Calculated properties

We ran HSE06 on Zr$_{\mathrm{Si}}$-C$_{\mathrm{Si}}$ in alpha-quartz silicon dioxide [#154] (most stable geometry for each charge state) (remark: the supercell may bias an open shell's anisotropy; it may have changed its form; not checked against measurements) and found that its Fermi level above E$_{V}$ at which the stable charge state changes between +1 and 0, with +2% biaxial strain in the (001) plane is 1.555 eV.

When P$_{\mathrm{Si}}$-B$_{\mathrm{Si}}$ in disilicon dinitride oxide (Si$_{2}$N$_{2}$O) [#36] (most stable geometry for each charge state) is calculated with HSE06 (remark: the supercell may bias an open shell's anisotropy; its two charges lie on unlike sites or axes; a charge isn't stable at this strain; not checked against measurements), the Fermi level above E$_{V}$ at which the stable charge state changes between +1 and 0, with +2% biaxial strain in the (001) plane is -0.312 eV.